First-principles data

Calculations on substitutional palladium on the silicon site (Pd_Si) in 4H-SiC (4H polytype, charge 0, spin 1, on the hexagonal site of Si, about Cs symmetry, nucleus: C with 3 Si at 1.85 Å and 1 Pd at 2.08 Å, 2.08 Å from the atom with the most spin) with DD-PBE0 on HSE06 geometries (remark: the ground state is unsure) yield an A_iso(¹³C) of 20.8 MHz, a dipolar part of the ¹³C hyperfine interaction, (A∥ − A_iso)/2 of 14.2 MHz and a ∫(ρ↑ − ρ↓) dV over the atom's Voronoi cell of 0.323 electrons.